Crystal; Space group; System; Theory; Remark; Result; lab value
CsTlCl2; No. 164; lattice parameters set to CsTlBr2 values; GGA-PBEsol; without LO-TO splitting; top zone-centre optical mode 126 cm^-1; -
β-Si3N4; P63/m; -2.4% biaxial strain in the (0001) plane; r²SCAN; -; ε(0) 7.7; unstrained Si3N4 (β, P63/m): static permittivity 7.9 (ceramic, 298 K)
tetragonal BaO2; -; -; HSE; -; calculated minimum direct band gap 3.857 eV; -
GaAlNAs; No. 25; -2% strain applied along the [001] axis; GGA-PBEsol; -; "longest As bond length in the first coordination shell 2.379 Å; average Poisson strain 0.762 %"; -